compound	space group	functional	remark	highest-frequency Γ mode without LO–TO splitting [cm^-1]
TaIrAl	Imma	HSEsol	without LO-TO splitting	555